Computed values

Formula & Symmetry & Functional & Result \\
\hline
PbAu$_{2}$Cl$_{8}$ & I422 & r²SCAN+rVV10 & V$_{zz}$ at the Pb nucleus 6.32 ×10²¹ V/m²; η$_{Q}$(Pb) 0.00; V$_{zz}$ at the Cl nucleus 27.6 ×10²¹ V/m²; η$_{Q}$(Cl) 0.29; abs(C$_{Q}$) for Cl 54.5 MHz; highest pure quadrupole resonance frequency of chlorine 27.6 MHz \\
Cu5In & P4/mmm & r2SCAN & V$_{zz}$ at the In nucleus -3.33 ×10²¹ V/m²; η$_{Q}$(In) 0.00; abs(C$_{Q}$) for In 62.2 MHz; highest pure quadrupole resonance frequency of indium 10.4 MHz \\